First-principles data

According to rev-vdW-DF2, SiH3Cl* → SiH3* + Cl* on Mo3Si(110), Si-terminated, 3.7 N(CH3)2 nm⁻² precoverage (1.35 nm² cell) (remark: this method missed its lab check on clean surfaces' barriers; the layer rearranges into a higher form than its reference, and a lower one may exist; the search may have missed a lower arrangement of the layer) has a reverse activation barrier from the separately adsorbed products of 0.16 eV, an energy of the transition state relative to the gas-phase reactant of -0.83 eV and an energy of the transition state less that on the clean surface, both relative to the gas of 0.53 eV.
At the optB88-vdW//rev-vdW-DF2 level, AlH(CH3)2* → AlH(CH3)* + CH3* on Al-terminated Al3Ti(110) with 3.6 N(CH3)2 nm⁻² preadsorbed (1.4 nm² cell) (remark: the same calculation in rev-vdW-DF2 missed its lab check on clean surfaces' barriers; the layer rearranges into a higher form than its reference, and a lower one may exist; the saddle has no imaginary mode on a rigid slab) shows a reverse activation barrier from the separately adsorbed products of 0.53 eV.
At the rev-vdW-DF2 level, the reaction SiH3Cl* → SiH2Cl* + H* on Ni/Si-terminated NiSi(111) precovered with 8.6 CO per nm² (1.16 nm² cell) (remark: this method missed its lab check on clean surfaces' barriers; the surface itself rearranges; the layer rearranges into a higher form than its reference, and a lower one may exist) shows a reverse activation barrier from the separately adsorbed products of 1.32 eV.
According to rev-vdW-DF2, the reaction W(CH3)* → W* + CH3* on Si-terminated tetragonal WSi2(112) precovered with 14.5 Si per nm² (1.24 nm² cell) (remark: this method missed its lab check on clean surfaces' barriers; an adsorbed state may be short-lived; the surface itself rearranges; the search may have missed a lower arrangement of the layer) has a reverse activation barrier from the separately adsorbed products of 1.68 eV.
At the r²SCAN+rVV10//rev-vdW-DF2 level, the reaction SiH2I2* → SiHI2* + H* on Si-terminated MnP-type RhSi(011) (axes b < a < c) precovered with 4.4 CH2CHCH2 per nm² (1.58 nm² cell) (remark: the same calculation in rev-vdW-DF2 missed its lab check on clean surfaces' barriers; the layer rearranges into a higher form than its reference, and a lower one may exist; the barrier may be too low, as DFT didn't follow the whole path) shows a reverse activation barrier from the separately adsorbed products of 2.13 eV.
At the rev-vdW-DF2 level, the reaction SiN(CH3)2* → N(CH3)2* + Si* on Ru/Si-terminated CsCl-type RuSi(110) precovered with 14.4 Si per nm² (0.97 nm² cell) (remark: this method missed its lab check on clean surfaces' barriers; the surface itself rearranges; an adsorbed state may be short-lived) shows a reverse activation barrier from the separately adsorbed products of 0.79 eV.
At the r²SCAN+rVV10//rev-vdW-DF2 level, the reaction Si3H8* → SiH3SiH2* + SiH3* on Si-terminated PtSi(011) (axes b < a < c) precovered with 15.8 Si per nm² (1.58 nm² cell) (remark: the same calculation in rev-vdW-DF2 missed its lab check on clean surfaces' barriers; the surface itself rearranges; the layer rearranges into a lower form than its reference; the search may have missed a lower arrangement of the layer) shows a reverse activation barrier from the separately adsorbed products of 2.55 eV.
According to r²SCAN+rVV10//rev-vdW-DF2, SiH4(ads) → SiH3(ads) + H(ads) on Ru(0001) at a F precoverage of 11.8 nm⁻² (1.02 nm² cell) (remark: the same calculation in rev-vdW-DF2 missed its lab check on clean surfaces' barriers; an adsorbed state may be short-lived; the barrier may be too high, as the path starts above the reactants' lowest state; the layer rearranges into a higher form than its reference, and a lower one may exist; a lower path, on which other bonds change too, may exist; the barrier may be too low, as DFT didn't follow the whole path) has a reverse activation barrier from the separately adsorbed products of 0.43 eV.
At the r²SCAN+rVV10//rev-vdW-DF2 level, H2O2* + O* → OOH* + OH* on Mo(110) (10.7 O/nm² precoverage) (1.12 nm² cell) (remark: the same calculation in rev-vdW-DF2 missed its lab check on clean surfaces' barriers; a bond is so stretched that an adsorbate may be little more than its pieces; a pose with a barely broken bond is lower; includes a transfer of charge that depends on the cell, and is probably overstated; an adsorbed state may be short-lived; the layer has a lower arrangement that the search missed; the layer rearranges into a higher form than its reference, and a lower one may exist; only an estimate, as no saddle converged) shows a reverse activation barrier from the separately adsorbed products of 1.14 eV.
According to optB88-vdW//rev-vdW-DF2, the decomposition of CoCl2* to CoCl* + Cl* on the Co/Si termination of CoSi(100) in the presence of preadsorbed cobalt (20.5 atoms/nm²) (1.17 nm² cell) (remark: the same calculation in rev-vdW-DF2 missed its lab check on clean surfaces' barriers) has a reverse activation barrier from the separately adsorbed products of 0.13 eV, an energy of the transition state relative to the gas-phase reactant of -4.21 eV and an energy of the transition state less that on the clean surface, both relative to the gas of -1.00 eV.
According to RPBE//rev-vdW-DF2, the reaction SiH3CH3* → CH3* + SiH3* on Si-terminated C54-TiSi2(111) precovered with 8.8 Si per nm² (1.36 nm² cell) has a reverse activation barrier from the separately adsorbed products of 2.37 eV and an energy of the transition state relative to the gas-phase reactant of 2.00 eV.
According to RPBE//rev-vdW-DF2, the elementary step HI* → H* + I* on the Si-terminated CoSi2(111) surface bearing 7.2 pre-adsorbed I per nm² (1.12 nm² cell) has a reverse activation barrier from the separately adsorbed products of 0.62 eV and an energy of the transition state relative to the gas-phase reactant of 0.45 eV.
According to RPBE//rev-vdW-DF2, the reaction SiH2I2* → SiHI2* + H* on Si-terminated NbSi2(10-12) precovered with 7.8 CH3O per nm² (1.53 nm² cell) (remark: the surface itself rearranges; includes a transfer of charge that depends on the cell, and is probably overstated; the barrier may be too high, as the path starts above the reactants' lowest state; the layer rearranges into a higher form than its reference, and a lower one may exist; the barrier may be too low, as DFT didn't follow the whole path) has a reverse activation barrier from the separately adsorbed products of 1.56 eV.
At the r²SCAN+rVV10//rev-vdW-DF2 level, the reaction CO2* → CO* + O* on Ir(211) precovered with 7.3 CO per nm² (1.09 nm² cell) (remark: the same calculation in rev-vdW-DF2 missed its lab check on clean surfaces' barriers; the layer rearranges into a higher form than its reference, and a lower one may exist; the layer has a lower arrangement that the search missed; the barrier may be too high, as the path starts above the reactants' lowest state; counts from the reactant's rearranged layer) shows a reverse activation barrier from the separately adsorbed products of 1.55 eV.
At the RPBE//rev-vdW-DF2 level, the dissociation of adsorbed H2 into 2 adsorbed H on Al-terminated Al3Ta(110) precovered with Al at 17.2 atoms/nm² (1.4 nm² cell) shows a reverse activation barrier from the separately adsorbed products of 1.05 eV, an energy of the transition state relative to the gas-phase reactant of 1.32 eV and an energy of the transition state less that on the clean surface, both relative to the gas of 0.23 eV.
According to optB88-vdW//rev-vdW-DF2, the reaction SiCl* + H* → HCl* + Si* on Si-terminated tetragonal MoSi2(112) precovered with 14.5 O per nm² (1.24 nm² cell) (remark: the same calculation in rev-vdW-DF2 missed its lab check on clean surfaces' barriers; the surface itself rearranges; the layer rearranges into a higher form than its reference, and a lower one may exist; the layer has a lower arrangement that the search missed; the barrier may be too high, as the path starts above the reactants' lowest state; may include a further rebuilding of the surface) has a reverse activation barrier from the separately adsorbed products of 2.07 eV.
At the optB88-vdW//rev-vdW-DF2 level, the reaction AlH(CH3)2* → AlH(CH3)* + CH3* on Al/Sc-terminated Al3Sc(111) precovered with 10.3 Sc per nm² (1.16 nm² cell) (remark: the same calculation in rev-vdW-DF2 missed its lab check on clean surfaces' barriers; an adsorbed state may be short-lived; the program warned about an electronic state; further bonds break past the saddle) shows a reverse activation barrier from the separately adsorbed products of 0.42 eV.